{"formula": "Cu(100) with a c(2×2) Cl overlayer at half-monolayer coverage in fourfold hollows", "case": "reaction MoO2Cl2 → MoO2Cl2 (which only trades Cl with the surface, and is left with no bond to it), 1.01 nm² supercell", "xc": "RPBE//r²SCAN+rVV10", "remark": "not checked against measurements; a product has no bond to the surface, and might desorb", "ΔEr for forming the adsorbed products from the non-interacting reactants [eV]": 0.30}
{"formula": "amorphous HfO2 with 6.7 OH/nm²", "case": "reaction [C6H4N3]* + Hf(NMe2)4 → NMe2* + [C6H4N3]Hf(NMe2)3* (Hf(NMe2)4 = tetrakis(dimethylamido)hafnium) at a full inhibitor layer of benzotriazole (bound by benzotriazole + OH* → C6H4N3* + H2O; 4.2 per nm²), 1.19 nm² surface unit cell, gas-phase pressure of 10 Pa", "xc": "transition-state theory on ωB97M-V//r²SCAN+rVV10", "remark": "not checked against measurements; a product has no bond to the surface, and might desorb; from a constrained structure, not a true saddle; one patch of a glass that a learned potential made; with estimated vibrations", "log10 of the net rate per site in s⁻¹ at 150 °C, for this reaction in the absence of competing ones": -27.1, "log10 of the net rate per site in s⁻¹ at 250 °C, for this reaction in the absence of competing ones": -23.4, "log10 of the net rate per site in s⁻¹ at 350 °C, for this reaction in the absence of competing ones": -20.9}